At the r²SCAN level, Ba3Pt2Zn2 in Immm shows a Fermi-level DOS including spin-orbit effects of 0.55 per eV per atom.
According to r²SCAN, Sc4Pt2Ag3 in P-3m1 has a Fermi-level DOS including spin-orbit effects of 0.60 per eV per atom.
At the r²SCAN level, TiPt5Ga in P4/mmm shows a Fermi-level DOS including spin-orbit effects of 0.37 per eV per atom.
At the r²SCAN level, BaAuGa2Sn in I4mm shows a Fermi-level DOS including spin-orbit effects of 0.40 per eV per atom.
According to r²SCAN, YPt2Al4 in Pnma has a Fermi-level DOS including spin-orbit effects of 0.37 per eV per atom and a binding energy per atom relative to free atoms (SOC included) of 5.14 eV atom⁻¹.
At the r2SCAN+rVV10 level, NaMnUSe4 in Imma shows a Fermi-level DOS including spin-orbit effects of 0.37 per eV per atom.
At the r²SCAN level, Co2WAl in P4/mmm shows a Fermi-level DOS including spin-orbit effects of 0.31 per eV per atom and a binding energy per atom relative to free atoms (SOC included) of 5.31 eV atom⁻¹.
At the r²SCAN level, Pd2AuZn5 in I4/mmm shows a Fermi-level DOS including spin-orbit effects of 0.29 per eV per atom.
At the r²SCAN level, GdOs2B2 in Fddd shows a Fermi-level DOS including spin-orbit effects of 0.30 per eV per atom.
According to r²SCAN, ScHfAu2Ga2 in P-6m2 has a Fermi-level DOS including spin-orbit effects of 0.64 per eV per atom.
According to r2SCAN+rVV10, InSnBi2 in P4/mmm has a Fermi-level DOS including spin-orbit effects of 0.52 per eV per atom.
According to r²SCAN, Rb4KHg3F12 in Im-3m has a Fermi-level DOS including spin-orbit effects of 0.30 per eV per atom.
At the r²SCAN level, Y2HfIr4Ge3 in P-4m2 shows a Fermi-level DOS including spin-orbit effects of 0.40 per eV per atom.
At the r2SCAN+rVV10 level, Zn2AuTe3 in Cc shows a Fermi-level DOS including spin-orbit effects of 0.40 per eV per atom.
According to r²SCAN, Ag2AuSb in I4/mmm has a Fermi-level DOS including spin-orbit effects of 0.34 per eV per atom.
At the r²SCAN level, HfNiRhCu in Pmmm shows a Fermi-level DOS including spin-orbit effects of 0.23 per eV per atom and a binding energy per atom relative to free atoms (SOC included) of 5.50 eV atom⁻¹.
According to r²SCAN, LaYIrGe2 in C2/m has a Fermi-level DOS including spin-orbit effects of 0.50 per eV per atom.
At the r²SCAN level, NbAuGa in P2_1/m shows a Fermi-level DOS including spin-orbit effects of 0.34 per eV per atom.
According to r²SCAN, Yb7Co4InGe12 in P4/m has a Fermi-level DOS including spin-orbit effects of 1.61 per eV per atom.
According to r²SCAN, Ca8MgPt2 in C2/m has a Fermi-level DOS including spin-orbit effects of 0.78 per eV per atom and a binding energy per atom relative to free atoms (SOC included) of 3.04 eV atom⁻¹.
At the r²SCAN level, Y5Ir2Pd in I4/mcm shows a Fermi-level DOS including spin-orbit effects of 0.86 per eV per atom.
According to r²SCAN, ScMg2Pt in F-43m has a Fermi-level DOS including spin-orbit effects of 0.66 per eV per atom and a binding energy per atom relative to free atoms (SOC included) of 3.78 eV atom⁻¹.
According to r2SCAN+rVV10, Cs4La3PaS8 in R-3m has a Fermi-level DOS including spin-orbit effects of 0.46 per eV per atom.
According to r²SCAN, PtAg5Zn6 in Immm has a Fermi-level DOS including spin-orbit effects of 0.25 per eV per atom.
According to r²SCAN, Pd8AuIn2 in C2/m has a Fermi-level DOS including spin-orbit effects of 0.41 per eV per atom.
According to r²SCAN, CaPt5Sb2 in Immm has a Fermi-level DOS including spin-orbit effects of 0.68 per eV per atom.
At the r2SCAN+rVV10 level, LaAuSb2 in I4/mmm shows a Fermi-level DOS including spin-orbit effects of 0.24 per eV per atom.
At the r²SCAN level, LaCu2InSn in P4/nmm shows a Fermi-level DOS including spin-orbit effects of 0.40 per eV per atom.
At the r²SCAN level, ZrFe4Au in F-43m shows a Fermi-level DOS including spin-orbit effects of 0.35 per eV per atom.
At the r²SCAN level, CePtGa in Pnma shows a Fermi-level DOS including spin-orbit effects of 1.11 per eV per atom.
At the r²SCAN level, Sr3Ir2C in C2/c shows a Fermi-level DOS including spin-orbit effects of 0.46 per eV per atom.
At the r²SCAN level, eta-carbide W3Mn3C shows a Fermi-level DOS including spin-orbit effects of 0.46 per eV per atom and a binding energy per atom relative to free atoms (SOC included) of 5.70 eV atom⁻¹.